Computed values

Crystal  System  Functional  Remark  pre-modification mean ICOHP of the C-C back bonds that survive, at surface C that becomes bonded to 1 added Cl [eV]  Mean ICOHP of remaining carbon–carbon back bonds after the modification at surface C attached to 1 added Cl [eV]
diamond(100)-(2×1), with one H on each dimer atom, after adsorbing 3.0 HCl per nm²  1.01 nm² cell  r2SCAN+rVV10  a rebuilt layer, which a real surface needn't reach; from a provisional projection  -10.08  -10.11